According to HSEsol, ordered Hf0.5Zr0.5O2 [Cmmm] has a calculated band gap of 5.21 eV.

According to optB88-vdW, Mo2NbSe8W [Pmm2] (-1.5% equibiaxial strain in (010)) has a calculated band gap of 0.00 eV.